compound & symmetry & method & hole conductivity effective mass (directional harmonic mean) [m0] & elastic constant C$_{11}$ [GPa] & elastic constant C$_{12}$ [GPa] & elastic constant C$_{13}$ [GPa] & elastic constant C$_{33}$ [GPa] \\
\hline
PbBaCl$_{4}$ & P4/mmm & GAM & 1.773 & 47.29 & 31.05 & 20.68 & 59.06 \\